Simulation summary

Formula, Symmetry, Method, Volume [Å³ per atom]
In3GaO, No. 221, MACE-MPA-0 (machine-learned potential), 20.9